Calculated properties

According to DFT-r2SCAN, an orthorhombic Ho3Pd3Ga8(130) slab in Immm, No. 71 has a surface formation energy of 1.36 J m⁻².

At the DFT-r2SCAN level, an orthorhombic RbHfF5(100) slab in Cmce, No. 64 shows a surface formation energy of 0.22 J m⁻².

At the DFT-r2SCAN level, a trigonal BaMn2Bi2(20-21) slab in P-3m1, No. 164 shows a surface formation energy of 0.46 J m⁻².

At the DFT-r2SCAN level, an orthorhombic TaRh2(210) slab in Pnma, No. 62 shows a surface formation energy of 2.40 J m⁻².

According to DFT-r2SCAN, the (001) surface of V5Si3 in I4/mcm has a surface formation energy of 2.45 J m⁻².

At the DFT-PBEsol level, an orthorhombic Ag3Au2Sn(012) slab in Fddd, No. 70 shows a surface formation energy of 0.91 J m⁻².

At the DFT-r2SCAN level, the (10-10) surface of Li2UCl6 in P-31m shows a surface formation energy of 0.15 J m⁻².

At the r2SCAN+rVV10 level, a hexagonal Tm3NiRhIn4(12-30) slab in P-6, No. 174 (non-spin-polarized) shows a surface formation energy of 1.58 J m⁻².

At the DFT-r2SCAN level, an antifluorite potassium oxide(110) slab in Fm-3m, No. 225 shows a surface formation energy of 0.33 J m⁻².

At the DFT-r2SCAN level, an orthorhombic Ho2HgPb3(131) slab in Cmmm, No. 65 shows a surface formation energy of 0.65 J m⁻².

According to DFT-r2SCAN, the (001) surface of La3In5O12 in Pm has a surface formation energy of 1.23 J m⁻².

According to DFT-r2SCAN, the (010) surface of CrFeAs2 in Pnnm (remark: perhaps lowered by a distortion) has a surface formation energy of 1.04 J m⁻².

According to DFT-r2SCAN, a tetragonal BiScO4(110) slab in I41md, No. 109 has a surface formation energy of 1.16 J m⁻².

According to DFT-r2SCAN, a triclinic ordered Ge0.1875Si0.8125(011) slab in P1, No. 1 (remark: may be polar) has a surface formation energy of 1.52 J m⁻².

At the DFT-PBEsol level, a half-Heusler MgCuBi(111) slab shows a surface formation energy of 0.88 J m⁻².

According to DFT-r2SCAN, an orthorhombic Ag3PbF6(021) slab in Cmmm, No. 65 has a surface formation energy of 0.13 J m⁻².

At the DFT-r2SCAN level, an orthorhombic Ti6ON2(013) slab in Pnnm, No. 58 shows a surface formation energy of 2.65 J m⁻².

According to r2SCAN+rVV10, a monoclinic CaLaGa3S7(011) slab in P21, No. 4 has a surface formation energy of 0.68 J m⁻².

According to DFT-r2SCAN, a tetragonal Nb6RhPd(112) slab in P4/mmm, No. 123 has a surface formation energy of 2.24 J m⁻².

According to DFT-r2SCAN, the (01-12) surface of Zr3NbCo8 in R3m has a surface formation energy of 2.45 J m⁻².

At the DFT-r2SCAN level, an orthorhombic Nb2Rh5(151) slab in Cmmm, No. 65 shows a surface formation energy of 2.58 J m⁻².

At the DFT-r2SCAN level, a hexagonal Ni2NbGa(10-16) slab in P63/mmc, No. 194 shows a surface formation energy of 2.50 J m⁻².

According to DFT-r2SCAN, a hexagonal Hf5Sn3(11-20) slab in P63/mcm, No. 193 has a surface formation energy of 1.64 J m⁻².

According to DFT-r2SCAN, an orthorhombic calcium thiogallate(011) slab in Cccm, No. 66 has a surface formation energy of 0.25 J m⁻².

According to DFT-r2SCAN, a monoclinic ordered Hf0.75Ti0.25SnO3(021) slab in Pm, No. 6 has a surface formation energy of 0.70 J m⁻².

According to DFT-r2SCAN, the (001) surface of ZrO2 in P42/nmc has a surface formation energy of 1.39 J m⁻². In the lab, ZrO2 (tetragonal, P42/nmc) shows a mean surface energy of 0.9 J/m² (nanostructure, surface enthalpy, nanocrystalline samples, area from XRD crystallite size, oxide melt solution calorimetry).

At the DFT-r2SCAN level, a triclinic MoSb14O24(100) slab in P1, No. 1 shows a surface formation energy of 0.14 J m⁻².

According to DFT-r2SCAN, the (0001) surface of Hf3GaC2 in P63/mmc has a surface formation energy of 2.23 J m⁻².

According to DFT-r2SCAN, a trigonal La2Sc2O(01-13) slab in P-3m1, No. 164 has a surface formation energy of 0.74 J m⁻².

According to r2SCAN+rVV10, a monoclinic AuGaTeS(11-1) slab in Cc, No. 9 has a surface formation energy of 0.59 J m⁻².

According to DFT-r2SCAN, an orthorhombic TiNb5(100) slab in Cmmm, No. 65 has a surface formation energy of 2.16 J m⁻².

At the DFT-r2SCAN level, the (001) surface of Ti6MoCo5 in Immm shows a surface formation energy of 2.34 J m⁻².